Simulation summary

According to DFT-LDA, BaCdCu2O4 [Cmmm, no. 65] has a near-Fermi-level density of states (DOS, window half-width ≈ 0.4 eV) of 0.345 states/eV per atom.